DFT results

Formula  System  Functional  Remark  ΔE_ads (negative means binding) [eV]
SiHCl3 adsorbed on amorphous Al2O3 with 7.2 OH per nm²  coverage 0.90 per nm², intact  r2SCAN+rVV10  not checked against measurements; one small patch, and a learned potential made the glass; the surface is metastable, as it has a lower form; at best metastable, as a reacted form is lower in r2SCAN+rVV10; a bond of the surface opens  -1.03
InCl3 on the Si(100)-(2×1):Cl surface, one Cl on every dimer atom  intact molecule, surface coverage 0.85 nm^-2  ωB97M-V//r2SCAN+rVV10  not checked against measurements; counts from the monomer, though the vapour can be largely dimers  -0.53